Computed values

At the GGA-PBE level, a (0001) film of Ru (~13 Å thick, outermost Ru replaced by Pt) shows an electronic DOS in a window of about ±0.2 eV centered on the Fermi energy of 0.947 states/eV per atom.